DFT results

Q: What does r2SCAN+rVV10 give for Br3 La4 S2 (space group No. 164)?
A: The interband ε2 (3 eV) is 3.2 and the interband ε2 (5 eV) is 1.4.

Q: What does r2SCAN give for Al1 La1 Mg1 Zn2 (space group No. 119)?
A: The interband ε2 (3 eV) is 11 and the interband ε2 (5 eV) is 7.5.

Task: estimate the r2SCAN result for Co2 In1 La5 (space group No. 71).
Answer: interband ε2 (3 eV) 13 and interband ε2 (5 eV) 5.7

Q: What does r2SCAN give for Ag1 La1 Mg4 (space group No. 189)?
A: The interband ε2 (3 eV) is 7.9 and the interband ε2 (5 eV) is 3.5.

Task: estimate the r2SCAN result for Sr5Si7 (space group P-62m).
Answer: interband ε2 (0.5 eV) 22, interband ε2 (0.75 eV) 17, interband ε2 (1 eV) 12, interband ε2 (1.25 eV) 9.0, interband ε2 (1.5 eV) 11 and interband ε2 (2 eV) 8.5

Task: estimate the r2SCAN result for Al1 C4 Sc3 (space group No. 71).
Answer: interband ε2 (0.5 eV) 21, interband ε2 (0.75 eV) 22, interband ε2 (1 eV) 24, interband ε2 (1.25 eV) 17, interband ε2 (1.5 eV) 12 and interband ε2 (2 eV) 10

Q: What does r2SCAN give for Al1 C2 Ti4 Zn1 (space group No. 187)?
A: The interband ε2 (3 eV) is 14 and the interband ε2 (5 eV) is 10.

Task: estimate the r2SCAN+rVV10 result for Sb1 Se4 Sn1 (space group No. 10).
Answer: interband ε2 (3 eV) 8.7 and interband ε2 (5 eV) 13

Q: What does r2SCAN give for Ca5 Ge4 (space group No. 12)?
A: The interband ε2 (0.5 eV) is 8.7, the interband ε2 (0.75 eV) is 8.3, the interband ε2 (1 eV) is 8.2, the interband ε2 (1.25 eV) is 7.4, the interband ε2 (1.5 eV) is 11 and the interband ε2 (2 eV) is 14.

Q: What does r2SCAN give for LiGdPt4 (space group F-43m)?
A: The interband ε2 (0.5 eV) is 52, the interband ε2 (0.75 eV) is 40, the interband ε2 (1 eV) is 36, the interband ε2 (1.25 eV) is 38, the interband ε2 (1.5 eV) is 32 and the interband ε2 (2 eV) is 22.

Task: estimate the r2SCAN result for Al1 B4 Mo3 (space group No. 47).
Answer: interband ε2 (0.5 eV) 27, interband ε2 (0.75 eV) 21, interband ε2 (1 eV) 19, interband ε2 (1.25 eV) 24, interband ε2 (1.5 eV) 24 and interband ε2 (2 eV) 27

Q: What does r2SCAN give for Au1 Cu1 Pd1 (space group No. 63)?
A: The interband ε2 (3 eV) is 9.8 and the interband ε2 (5 eV) is 5.1.